DFT results

rVV10 predicts that C4H11NO2Te [Pmn21] (remark: without LO-TO splitting) has a highest optical phonon frequency at Γ of 3188 cm^-1.

rev-vdW-DF2 gives Ta2SnS4Se2 [P3m1] a calculated E_g of 0.00 eV.